DFT results

Crystal; Case; Functional; Remark; Result
C2H6* dissociation to C2H5* + H* at the (100) surface of iridium; -; RPBE//rev-vdW-DF2; -; energy of the transition state relative to the gas-phase reactant 0.74 eV
Rh(hfac)(CO)2* → Rh(CF3C(O)CC(CF3)O)(CO)2* + H* step on a rhodium(211) surface precovered with 5.6 CO per nm²; 1.78 nm² cell, hfac: hexafluoroacetylacetonate; RPBE//rev-vdW-DF2; -; energy of the transition state relative to the gas-phase reactant 2.48 eV
O2* → 2 O* on Me-amd-precovered Ru(0001) (3.1 Me-amd nm⁻²); 1.59 nm² cell, Me-amd: N,N'-dimethylacetamidinate; RPBE//rev-vdW-DF2; any barrier to entering the layer is left out; energy of the transition state relative to the gas-phase reactant -1.41 eV
dissociation of adsorbed MoO2Br2 into adsorbed MoOBr2 and O on CO-precovered Mo(321) (7.2 CO per nm²); supercell area of 1.11 nm²; RPBE//rev-vdW-DF2; the layer rearranges into a higher form than its reference, and a lower one may exist; "energy of the transition state relative to the gas-phase reactant -1.79 eV; energy of the transition state less that on the clean surface, both relative to the gas 2.40 eV"